DFT results

formula; symmetry; system; functional; result
Ca1 Li1 Rb1 Se2; I-4m2; -; HSE06; calculated lowest direct bandgap 3.762 eV
Ba1 Bi2 O4; C2/m; at a pressure of 1.5 GPa; r²SCAN+D3(BJ); atomic volume 18.1 A^3/atom